Computed values

crystal	case	functional	remark	Hf 4f7/2 core-level shift with respect to the substrate line [eV]	final-state contribution to the Hf 4f7/2 core-level shift relative to the substrate peak [eV]
fluorinated (-111) face of monoclinic-phase HfO<sub>2</sub> carrying 18.3 fluorine atoms per square nanometer	surface Hf atom (bonded to 4 F and 4 O; 2.3 Å below the adsorbate-free surface's top heavy atom) beside intact adsorbed AlMe2Cl, coverage 0.76 per nm²	r²SCAN ΔSCF on r²SCAN+rVV10 geometries	its lab check passed, but had no case like this; the surface is metastable, as it has a lower form; a bond of the surface opens; less sure, as electrons probably drifted into a level that the hole pulls down; less sure for a transition metal in a compound	1.09	0.10